LDA run on Rh2O3(II)-type alumina, Hg_{Al} defect, 1 in every 16 substituted finished: total magnetization of the cell = 1 μB, largest atomic spin magnetic moment = 0.223 μB